With DFT (r2SCAN), we obtain for Ga2AgCa5 in I4/mcm a ρλ product along the least favorable axis of 32.2 ×10⁻¹⁶ Ω m². With DFT (r2SCAN), we obtain for Y5GeSe4 in I4/m a ρλ product along the least favorable axis of 17.8 ×10⁻¹⁶ Ω m². With DFT (r2SCAN), we obtain for CoFe5Zr6 in Immm a ρλ product along the least favorable axis of 19.1 ×10⁻¹⁶ Ω m². Calculations on SnNiMg in P4/nmm with DFT (r2SCAN) yield a ρλ product along the least favorable axis of 12.6 ×10⁻¹⁶ Ω m². Calculations on In4PtRhSr2 in Amm2 with DFT (r2SCAN) yield a ρλ product along the least favorable axis of 26.3 ×10⁻¹⁶ Ω m². Calculations on In2Y5Si in Pbam with DFT (r2SCAN) yield a ρλ product along the least favorable axis of 55.5 ×10⁻¹⁶ Ω m². Calculations on Au12Pd5Ba2 in R-3m with DFT (r2SCAN) yield a ρλ product along the least favorable axis of 26.7 ×10⁻¹⁶ Ω m². With DFT (r2SCAN), we obtain for PdNi3V2 in Pmm2 a ρλ product along the least favorable axis of 29.4 ×10⁻¹⁶ Ω m² and a current spin polarization of 2 %. With DFT (r2SCAN), we obtain for Cu2LaGe2 in I4/mmm a ρλ product along the least favorable axis of 17.0 ×10⁻¹⁶ Ω m². Calculations on Al2PtNiCo2Mn2 in P-4m2 with DFT (r2SCAN) yield a ρλ product along the least favorable axis of 15.7 ×10⁻¹⁶ Ω m² and a current spin polarization of 100 %. Calculations on Ag6ScY2 in C2/m with DFT (r2SCAN) yield a ρλ product along the least favorable axis of 24.1 ×10⁻¹⁶ Ω m². Calculations on Co4CaP2 in P42/mnm with DFT (r2SCAN) yield a ρλ product along the least favorable axis of 39.0 ×10⁻¹⁶ Ω m².